According to r²SCAN, Mn₂FeReO₆ (P2₁/c) has a shear modulus of 68 GPa and a Young's modulus of 181 GPa.

At the r²SCAN+rVV10 level, Cs₂Sn(NH₂)₆ (P3̄) shows a shear modulus of 10 GPa and a Young's modulus of 26 GPa.

Experiment gives BaMgF4 (Cmc21) a shear modulus of 33.18 GPa (orthorhombic, 293 K, Hill average of measured single-crystal constants, ultrasonic pulse). According to r²SCAN, BaMgF₄ (Cmc2₁) has a shear modulus of 34 GPa and a Young's modulus of 86 GPa.

According to r²SCAN+rVV10, NiSb₇As₂₄Te₄₈ (P1) has a shear modulus of 14 GPa and a Young's modulus of 35 GPa.

At the r²SCAN+rVV10 level, TlF (Pm-3m) shows a shear modulus of 13 GPa and a Young's modulus of 37 GPa.

According to r²SCAN+rVV10, CuIn₂Se₄ (I4̄) has a shear modulus of 14 GPa and a Young's modulus of 37 GPa.

According to r²SCAN+rVV10, ordered MgTe₀.₇₅S₀.₂₅ (Pmm2) has a shear modulus of 15 GPa and a Young's modulus of 40 GPa.

At the r²SCAN level, Ir3Ge7 (Im-3m) shows a shear modulus of 100 GPa and a Young's modulus of 250 GPa.

According to r²SCAN, YCoC₂ (Amm2) has a shear modulus of 103 GPa and a Young's modulus of 258 GPa.

At the r²SCAN level, Ca₇NiSc₁₆Se₃₂ (C2/m) shows a shear modulus of 34 GPa and a Young's modulus of 83 GPa.

According to GGA-PBEsol, Y2Ir5B4 (Fmmm) has a shear modulus of 121 GPa and a Young's modulus of 309 GPa.

According to r²SCAN+rVV10, Ge3Se4 (P212121) has a shear modulus of 12 GPa and a Young's modulus of 32 GPa.

According to r²SCAN+rVV10, Gd₃InO₆ (R3̄) has a shear modulus of 55 GPa and a Young's modulus of 146 GPa.

According to r²SCAN+U, Mg₃Mn₅O₄(BO₃)₄ (P1) has a shear modulus of 66 GPa and a Young's modulus of 169 GPa.

At the r²SCAN+rVV10 level, ordered Rb₀.₅K₀.₅Te (P6̄2m) shows a shear modulus of 7 GPa and a Young's modulus of 18 GPa.

According to r²SCAN+rVV10, Gd2Hg (I4/mmm) has a shear modulus of 31 GPa and a Young's modulus of 79 GPa.